orthorhombic VSnS4 (Cmmm) (under 1 GPa pressure) was studied in DFT (PBEsol), where its N(E) within ~0.2 eV of EF equals 0.382 states/eV per atom, its spin polarisation in the vicinity of the Fermi level equals 62.76 % and its maximum local spin moment equals 1.092 μB.
rhombohedral BaFe2ZrO6 (R3) was studied in CHGNet 0.3.0 (machine-learned potential), where its B0 equals 110 GPa.